DFT results

optPBE-vdW gives Li$_4$PoTe (P4/mmm, No. 123) an energy relative to the composition-weighted average of Li$_2$Po and Li$_2$Te in their Fm$\bar{3}$m forms of 1.783 meV per atom.